First-principles data

[r2SCAN] substitutional Ni at the Σ5(210)[001] symmetric tilt grain boundary in fcc Cu, one Ni atom per 0.14 nm² of GB area, tension normal to the GB at 0 K, lateral lattice parameters fixed, 30-site bicrystal, minimum width 3.6 Å, GB spacing 12 Å (remark: the boundary hardly binds this guest, so it's unlikely to reach this coverage): mean lateral stress σ_lat at the normal-stress peak, tension positive = 13.8 GPa, shear component of the traction on the boundary plane at the maximum normal stress = 0.0 GPa
[rev-vdW-DF2//r2SCAN+rVV10] H/Si(110) at a coverage of one H on every top-layer Si atom, etch step Cl2(g) → Cl (held as an anion, near the surface but with no covalent bond to it) + Cl (on the site's neighbour Si), with the surface's Si-Si parted, and Si-H formed (the first reaction of Cl2 near the Si-Si chain bond of (*Si)(*SiH)2SiH), supercell cross-section 1.25 nm² (remark: not checked against measurements): energy change on adsorption of the intact reactant (negative if bound) = -0.23 eV